{"compound": "the reaction Al(CH3CH(CH2)CH3)2(acac)* → Al(CH3CH(CH2)CH3)2* + acac* on Al/Ir-terminated IrAl(110)", "system": "acac: acetylacetonate", "method": "optB88-vdW//rev-vdW-DF2", "remark": "this method puts whole depositions too far uphill", "surface reaction energy ΔE, each adsorbate in its own cell [eV]": 0.26}
{"compound": "the reaction Co(EtCp)2* → Co(EtCp)* + (EtCp)* on Al/Co-terminated CoAl(110)", "method": "r²SCAN+rVV10//rev-vdW-DF2", "remark": "the same calculation in rev-vdW-DF2 missed its lab check; the energy of spin polarization is rev-vdW-DF2's; DFT didn't follow the whole path; the slab's lower magnetic state isn't used", "forward activation barrier from the adsorbed reactant [eV]": 1.32, "apparent activation energy relative to the gas-phase reactant [eV]": -0.48}
{"compound": "SnF₄(001) surface", "system": "top Sn atom (originally bonded to 6 F) carrying 1 acac (the surface has 1 F fewer), surface unit cell of 1.65 nm²", "method": "r²SCAN+rVV10", "Bader net atomic charge (NAC) of Sn [e]": 2.79, "Σq_Bader over the ligands [e]": -0.47, "distance the Sn atom is displaced outwards [Å]": 0.28, "bond length from the Sn atom to its nearest bonded surface atom [Å]": 2.11, "residual coordination number of the Sn atom to the surface": 4}
{"compound": "wz-ZnO with Mg on 50% of all cation sites, ordered into alternate cation layers along c", "system": "no external stress, supercell composition Zn₂₄Mg₂₄O₄₈, one polar domain", "method": "HSE06", "remark": "the same calculation in r2SCAN+rVV10 missed its lab check", "piezoelectric coefficient d33 [pm/V]": 14.2, "piezoelectric coefficient d31 [pm/V]": -6.1, "piezoelectric coefficient d15 [pm/V]": -8.4, "effective d33,f of a film clamped by its substrate, along c [pm/V]": 7.73}
{"compound": "aqueous cleavage of the B-O bond of B(OH)2-OH by H2O2 (keeping its O-O bond)", "system": "extra explicit waters: 3, etchant: 1 M, mechanism: associative", "method": "B3LYP-D4/C-PCM", "remark": "this method missed its lab check", "ΔG at 25 °C from the lower to the upper of the two points defining the ωB97M-V barrier [kJ/mol]": 56.9}
{"compound": "β-gallium oxide", "space_group": "C2/m, monoclinic", "system": "Se_O, threefold-coordinated O site with two octahedral Ga neighbors, neutral charge state, defect concentration 1×10²⁰ cm⁻³", "method": "HSE06 (partly with r²SCAN force constants) + T-matrix and Boltzmann transport", "remark": "the same calculation in r2SCAN missed its lab check", "avg. phonon-defect relaxation rate 1/τ_def (f = 1.5 THz) [ns⁻¹]": 1.5, "avg. phonon-defect relaxation rate 1/τ_def (f = 2 THz) [ns⁻¹]": 7.8, "avg. phonon-defect relaxation rate 1/τ_def (f = 3 THz) [ns⁻¹]": 48, "avg. phonon-defect relaxation rate 1/τ_def (f = 4 THz) [ns⁻¹]": 110, "avg. phonon-defect relaxation rate 1/τ_def (f = 6 THz) [ns⁻¹]": 83}
{"compound": "molybdenum disilicide", "space_group": "I4/mmm, tetragonal", "system": "random substitution of silicon by boron, Si-site fraction 18%, overall site fraction 12.2/100", "method": "PBEsol", "rms displacement u_rms of atoms from their lattice sites [Å]": 0.11, "largest principal strain against the perfect crystal at equal volume (in any cell, uncertain by up to 2 points) [%]": 1.4}
{"compound": "amorphous In-Ga-Zn oxide (In:Ga:Zn = 3:2:1)", "system": "Ga atom (bonded to 4 O; 3.02 Å from the defect) at an O vacancy (charge +2; the missing O was bonded to 2 In and 1 Ga; nearest metals In at 2.0 Å, In at 2.4 Å, Ga at 2.6 Å, Ga at 3.0 Å and Ga at 3.4 Å)", "method": "r2SCAN", "remark": "not checked against measurements; a learned potential made the glass; without the cell's charged background, about 0.2 eV higher per unit of positive charge; with the core hole its sign may differ", "initial-state Ga 1s core-level binding energy shift relative to the Ga average in the defect-free film [eV]": -0.12, "initial-state Ga 1s core-level binding energy shift relative to the same atom in the defect-free structure [eV]": -0.09}